First-principles data

Compound; Space group; Case; Functional; Remark; Result
decomposition of surface-bound CH3CCH2 to surface-bound CH2CCH2 and hydrogen adatom on Co(0001); -; -; r²SCAN+rVV10//rev-vdW-DF2; "not checked against measurements; the program warned about an electronic state"; reaction energy (each species adsorbed separately) 0.05 eV
SrTiO3 crystallized in a perovskite lattice; -; (001) film at +0.5% biaxial strain, space group Ima2, pseudocubic axes a ≤ b; PBEsol on r²SCAN+rVV10 geometries; "this method missed its lab check; its symmetry isn't settled"; "optical permittivity along a 6.12; optical permittivity along b 6.12; optical permittivity along c 6.27"
silicon (Si); -; point defect Pt_Si, charge -1, spin 1/2, about C1 symmetry, nucleus: Pt with 4 Si at 2.31 to 2.34 Å, part of the defect and with the most spin; HSE06; "transition-metal guests' couplings missed their lab check; not the lowest state that a search found; the ground state is unsure; much of the isotropic part may be the PAW potential's error; the orbital term is left out, and may be large"; isotropic ¹⁹⁵Pt hyperfine coupling a -308 MHz
substitutional C on the Si site with added H near the SiO2/Si(001) interface; -; depth in Si = 3.8 Å, relative to interface 1; TASK; "one site in one model; one charge is only metastable; the same calculation in HSE06 missed its lab check"; transition level above valence band of Si (+1/0) -0.19 eV
clean NiAl(110) surface; -; "F atom (bonded to 2 Al of the surface; one of 2 alike) of reacted XeF2 (split into Xe (with no bond to the surface) and 2 × F (on Al)), adsorbate coverage of 1.08 per nm²"; RPBE ΔSCF on r²SCAN+rVV10 geometries; "not checked against measurements; other products may be lower"; core-level F 1s binding-energy shift (relative to F bonded to Xe in gaseous XeF2, after adding the adsorbate-free surface's work function) -1.78 eV
gaseous SiMe3(SH); -; name: trimethyl(sulfanyl)silane; binary-encounter-Bethe (BEB) theory on Hartree-Fock orbitals with an ωB97M-V threshold; not checked against measurements; "total electron-impact ionization cross section at 10 eV 0.144 Å²; total electron-impact ionization cross section at 12 eV 0.619 Å²; total electron-impact ionization cross section at 15 eV 2.13 Å²; total electron-impact ionization cross section at 20 eV 5.96 Å²; total electron-impact ionization cross section at 30 eV 11.2 Å²; total electron-impact ionization cross section at 50 eV 15.2 Å²"
oxygen loss from adsorbed MoO2Cl (MoO2Cl* → MoOCl* + O*) on the Mo/Si-terminated (110) slab of tetragonal MoSi2; -; -; harmonic transition-state theory on optB88-vdW//rev-vdW-DF2; the same calculation in rev-vdW-DF2 missed its lab check on barriers; "log10 of the forward rate constant in s⁻¹ (200 °C) 9.7; log10 of the forward rate constant in s⁻¹ (300 °C) 10.1; log10 of the forward rate constant in s⁻¹ (400 °C) 10.4; log10 of the backward rate constant in s⁻¹ (300 °C, per site at unit coverages) 7.4"
C-type yttrium oxide; -; point defect F_O, charge -1, atom: O with 4 Y at 2.21 to 2.30 Å and 1 F at 2.56 Å, 2.6 Å from the defect; HSE06 ΔSCF on r²SCAN geometries; such values missed their lab check; core-level O 1s binding-energy shift (relative to the perfect crystal) -0.53 eV
beta-Si3N4 (0001) surface, 6.0 NH2/nm² + 6.0 NH/nm²; -; "reaction N-H* + N-Hf(NMe2)3* → (N)2Hf(NMe2)2* + HNMe2 (later ligand exchange; following N-H* + Hf(NMe2)4 → N-Hf(NMe2)3* + HNMe2; the grafted Hf is bonded to one NH and one NH2 of the surface), 1.50 nm² simulation cell"; r²SCAN+rVV10; -; "H-N distance at the transition state (a bond that the reaction forms) 1.36 Å; N-H distance at the transition state (a bond that the reaction breaks) 1.25 Å; Hf-N distance at the transition state (a bond that the reaction breaks) 2.32 Å; lower bound on the transition state's imaginary frequency 1097 cm-1"
layered hexagonal (held flat) AlN with Sc on 25% of the cation sites; -; clamped to the wurtzite phase's (0001) plane at -3% biaxial strain, one quasi-random Al36Sc12N48 cell; r2SCAN; not checked against measurements; energy relative to the wurtzite film 534.5 meV per formula unit
SiBr2 adsorbate on the silicon-terminated (112) face of tetragonal-phase WSi2; -; -; rev-vdW-DF2; -; "zero-point energy change on adsorption 0.04 eV; net Bader charge on the adsorbate -0.12 e; work function change on adsorption (one adsorbate per 1.24 nm²) 0.27 eV; highest harmonic wavenumber of the adsorbate 438 cm-1"
cubic aluminum (Al); Fm-3m; Pb substituting for Al at the (111) coherent twin boundary, relative to the bulk site; PBEsol on rescaled r²SCAN geometries (VASP); not checked against measurements; "site energy (0.0 Å from the fault's middle, in hexagonal stacking) -0.109 eV; site energy (2.3 Å from the fault's middle, in cubic stacking) -0.017 eV"